Calculated properties

When Ba4Se2BrCl3 in Cm (constrained to the Sr4Se2BrCl3 lattice) is calculated with PBEsol (remark: without LO-TO splitting), the maximum zone-center phonon frequency (no LO-TO splitting) is 217 1/cm.

When Ba8ZnCd3 in C2/m is calculated with r²SCAN, the E_form is -0.23 eV per atom.

We ran Tersoff (force field) on wurtzite GaN in P63mc (+1% biaxial strain in the (11-20) plane) and found that its strain energy is 2.594 meV per atom and its mean biaxial stress (tension positive) is 3.649 GPa.

When Mo6GaSi in Pm-3 is calculated with r²SCAN, the E_form is -0.26 eV per atom.